Calculated properties

According to optPBE-vdW, WTaRuNi (Pmmm) (keeping the WMoRuNi lattice) has a calculated band gap of 0.00 eV.

According to GAM, Pt<sub>5</sub>Pb (Cmmm) has a calculated band gap of 0.00 eV.

At the HSE03 level, V<sub>6</sub>Mo<sub>3</sub>ZnW<sub>2</sub> (Immm) shows a calculated band gap of 0.00 eV.

According to evGW0@r2SCAN, Ag<sub>2</sub>ZnSnTe<sub>4</sub> (I-4) ((001) plane strained biaxially by +2.25%) has a calculated band gap of 0.77 eV.

At the DFT-LDA level, Sr2OTe (P4/nmm) (on the lattice of Ba2OTe) shows a calculated band gap of 2.02 eV.

According to r2SCAN meta-GGA, Al<sub>2</sub>S<sub>3</sub> (Imm2) has a calculated band gap of 2.46 eV. In experiments on Al2S3 (wurtzite), the band gap is 4.1 eV (298 K).

According to optB88-vdW, Ni<sub>3</sub>InSn<sub>2</sub> (Cmmm) has a calculated band gap of 0.00 eV.

According to HSE06 hybrid DFT, Hf3Ti3Mo2Ga4 (C2/m) has a calculated band gap of 0.00 eV.